Relaxed structures from a DFT study of the etch step *Zr + *OH + HF(g) → *Zr-F + H2O(g) (HF turning OH into H2O) on hydroxylated monoclinic ZrO2(-111), with 4.5 bridging OH per nm²

They can include metastable forms and reference structures, such as a clean host or a free molecule. Learned potentials proposed many of the starting structures, and made any amorphous part.

A slab (FH11O77Zr36), relaxed in r2SCAN+rVV10 with the first 45 atoms held:
125
Lattice="11.9703 0 0 -4.9808 11.1149 0 0 0 25" pbc="T T F"
H 0.136 2.003 6.001
H 6.455 5.707 6.001
H 0.808 9.414 6
H 7.439 2.711 6.131
H 1.79 6.416 6.131
H -3.862 10.115 6.135
O -0.314 2.757 6.399
O 6.005 6.461 6.4
O 0.357 10.167 6.4
O 7.946 3.331 6.665
O 2.297 7.037 6.664
O -3.355 10.739 6.665
O 10.665 0.424 7.316
O 5.014 4.129 7.315
O -0.636 7.834 7.316
O 4.149 0.677 7.63
O 8.146 0.699 7.563
Zr 9.684 2.355 7.648
O -1.501 4.382 7.631
O 2.496 4.404 7.561
Zr 4.033 6.059 7.648
O -3.155 8.109 7.562
O 4.819 8.087 7.63
Zr -1.617 9.764 7.647
Zr 3.741 2.632 8.046
Zr -1.91 6.337 8.046
Zr 4.411 10.042 8.046
Zr 6.226 0.108 8.101
Zr 0.575 3.813 8.1
Zr 6.894 7.518 8.101
O 1.751 2.014 8.175
O 8.07 5.719 8.178
O 2.42 9.424 8.178
Zr 0.501 0.4 8.405
Zr 6.821 4.106 8.405
Zr 1.17 7.811 8.405
O 5.89 2.14 8.743
O 0.24 5.845 8.743
O 6.559 9.55 8.743
O -0.659 2.231 9.026
O 5.661 5.936 9.027
O 0.01 9.641 9.027
O 8.57 3.07 9.241
O 2.919 6.775 9.241
O -2.731 10.48 9.241
O 3.799 3.031 9.976
O -1.854 6.721 9.992
O 4.472 10.431 9.989
O 6.683 0.191 10.31
O 1.032 3.904 10.309
O 7.357 7.605 10.325
O 0.239 0.311 10.542
O 6.564 4.026 10.547
O 0.916 7.732 10.546
Zr 5.559 2.03 10.837
Zr -0.091 5.742 10.845
Zr 6.229 9.44 10.855
O 4.242 0.458 10.993
O -1.405 4.173 11.005
O 4.915 7.878 11.005
Zr -0.281 2.336 11.14
Zr 6.045 6.046 11.191
Zr 0.385 9.752 11.169
Zr 8.614 3.569 11.269
Zr 2.972 7.27 11.262
Zr -2.68 10.96 11.258
O 9.752 1.735 11.436
O 4.1 5.435 11.445
O -1.558 9.133 11.427
Zr 8.428 0.166 11.577
Zr 2.77 3.869 11.57
Zr -2.88 7.561 11.603
O 1.772 1.874 11.868
O 8.107 5.583 11.904
O 2.449 9.299 11.891
O 7.303 1.988 12.082
O 1.657 5.711 12.106
O -4 9.401 12.122
O 4.483 2.833 12.41
O -1.1 6.59 12.45
O 5.21 10.312 12.454
O -0.194 2.876 13.165
O 6.123 6.614 13.199
O 0.452 10.272 13.196
O 9.009 3.653 13.408
O 3.362 7.391 13.396
O -2.312 11.068 13.391
O 8.12 0.096 13.692
O 2.454 3.764 13.68
O -3.197 7.448 13.713
Zr 1.56 1.775 14.01
O 6.526 3.906 13.975
Zr 2.199 9.215 14.028
Zr 7.855 5.466 14.073
O 0.254 0.212 14.245
Zr 7.715 2.12 14.297
Zr 4.588 3.283 14.334
Zr 2.146 5.812 14.323
O 0.952 7.609 14.261
Zr -3.553 9.493 14.335
Zr -1.039 6.973 14.389
Zr 5.253 10.736 14.394
Zr -1.264 3.555 14.708
O 4.194 5.232 14.8
Zr 4.991 7.293 14.773
O -1.459 8.937 14.793
O 6.484 8.947 14.833
Zr -0.69 10.956 14.785
O 5.825 1.537 14.852
O 9.796 1.613 14.942
O 0.238 5.21 14.859
O 3.324 1.764 15.106
O -2.268 5.421 15.094
O 3.989 9.225 15.118
O 0.433 2.575 15.741
O 6.703 6.272 15.739
O 1.062 10.008 15.761
F 8.117 3.315 15.926
O 3.033 6.876 16.028
O -2.666 10.562 16.019
H 0.949 3.208 16.252
H 1.569 10.62 16.306
H 1.86 0.194 16.424
H 2.582 7.626 16.432
H 6.607 5.644 16.462

A slab (FH11O77Zr36), relaxed in r2SCAN+rVV10 with the first 45 atoms held:
125
Lattice="11.9703 0 0 -4.9808 11.1149 0 0 0 25" pbc="T T F"
H 0.136 2.003 6.001
H 6.455 5.707 6.001
H 0.808 9.414 6
H 7.439 2.711 6.131
H 1.79 6.416 6.131
H -3.862 10.115 6.135
O -0.314 2.757 6.399
O 6.005 6.461 6.4
O 0.357 10.167 6.4
O 7.946 3.331 6.665
O 2.297 7.037 6.664
O -3.355 10.739 6.665
O 10.665 0.424 7.316
O 5.014 4.129 7.315
O -0.636 7.834 7.316
O 4.149 0.677 7.63
O 8.146 0.699 7.563
Zr 9.684 2.355 7.648
O -1.501 4.382 7.631
O 2.496 4.404 7.561
Zr 4.033 6.059 7.648
O -3.155 8.109 7.562
O 4.819 8.087 7.63
Zr -1.617 9.764 7.647
Zr 3.741 2.632 8.046
Zr -1.91 6.337 8.046
Zr 4.411 10.042 8.046
Zr 6.226 0.108 8.101
Zr 0.575 3.813 8.1
Zr 6.894 7.518 8.101
O 1.751 2.014 8.175
O 8.07 5.719 8.178
O 2.42 9.424 8.178
Zr 0.501 0.4 8.405
Zr 6.821 4.106 8.405
Zr 1.17 7.811 8.405
O 5.89 2.14 8.743
O 0.24 5.845 8.743
O 6.559 9.55 8.743
O -0.659 2.231 9.026
O 5.661 5.936 9.027
O 0.01 9.641 9.027
O 8.57 3.07 9.241
O 2.919 6.775 9.241
O -2.731 10.48 9.241
O 3.797 3.011 9.989
O -1.854 6.719 9.987
O 4.466 10.422 9.989
O 6.686 0.196 10.32
O 1.036 3.899 10.318
O 7.354 7.605 10.317
O 0.243 0.316 10.545
O 6.562 4.02 10.545
O 0.911 7.725 10.546
Zr 5.562 2.031 10.846
Zr -0.088 5.735 10.844
Zr 6.23 9.44 10.845
O 4.247 0.464 11.014
O -1.405 4.169 11.008
O 4.915 7.874 11.016
Zr -0.284 2.341 11.169
Zr 6.037 6.045 11.171
Zr 0.387 9.75 11.171
Zr 8.619 3.557 11.26
Zr 2.967 7.26 11.265
Zr -2.681 10.964 11.261
O 9.741 1.727 11.418
O 4.092 5.43 11.417
O -1.559 9.136 11.418
Zr 8.425 0.159 11.589
Zr 2.776 3.867 11.586
Zr -2.877 7.57 11.584
O 1.778 1.873 11.89
O 8.095 5.578 11.886
O 2.447 9.284 11.888
O 7.305 1.997 12.115
O 1.651 5.698 12.111
O -4 9.406 12.112
O 4.542 2.882 12.442
O -1.114 6.59 12.435
O 5.215 10.297 12.442
O -0.225 2.834 13.19
O 6.092 6.541 13.198
O 0.444 10.243 13.198
O 9.011 3.664 13.399
O 3.339 7.359 13.398
O -2.31 11.071 13.394
O 8.097 0.048 13.692
O 2.446 3.751 13.686
O -3.208 7.459 13.687
Zr 1.533 1.783 14.015
Zr 7.843 5.489 14.026
Zr 2.195 9.185 14.027
O 6.594 3.88 14.247
O 0.276 0.18 14.28
Zr 7.767 2.083 14.331
Zr 2.106 5.78 14.34
O 0.937 7.582 14.269
Zr -3.533 9.496 14.33
Zr 4.602 3.26 14.382
Zr -1.055 6.962 14.374
Zr 5.274 10.669 14.382
O 9.843 1.515 14.803
Zr -1.356 3.549 14.776
O 0.17 5.185 14.82
O 4.19 5.217 14.793
Zr 4.965 7.242 14.789
O -1.462 8.925 14.786
Zr -0.679 10.948 14.79
O 5.849 1.493 14.873
O 6.513 8.902 14.866
O 3.326 1.754 15.104
O -2.335 5.474 15.123
O 3.994 9.171 15.115
F 0.39 2.578 15.674
O 6.708 6.266 15.764
O 1.062 9.972 15.764
O 8.657 3.144 16.029
O 3.002 6.841 16.03
O -2.63 10.543 16.036
H 7.217 6.882 16.301
H 1.571 10.592 16.298
H 8.208 3.896 16.431
H 2.547 7.588 16.436
H 1.913 0.18 16.451
